{"formula": "Pb6SnSe4Te3", "sg": "Cm", "case": "Sb_Pb center (site 3 of 6), 1 of 18 replaced", "xc": "HSE06", "theoretical widest gap near the Fermi level [eV]": 0.522, "theoretical gap between filled and empty levels [eV]": 0.000}